{"compound": "hexagonal vanadium diboride", "system": "under 5 GPa", "method": "PBEsol", "in-plane ρλ product [10⁻¹⁶ Ω m²]": 7.464, "ρλ along the c-axis [10⁻¹⁶ Ω m²]": 6.237}
{"compound": "discandium carbide", "space_group": "P-3m1", "method": "PBEsol", "in-plane ρλ product [10⁻¹⁶ Ω m²]": 11.76, "ρλ along the c-axis [10⁻¹⁶ Ω m²]": 36.88}